* Ni7Pt2 in P-31m, trigonal: PBEsol+DMFT maximum long-time d-shell magnetic moment in the paramagnetic phase 0.372 μB, maximum short-time (τ = 0) d-shell moment 1.044 μB, quasi-particle mass in units of the bare band mass 2.202
* CdHg3MgTe5 in R3m, at 4.5 GPa: HSE06 calculated direct band gap 0.802 eV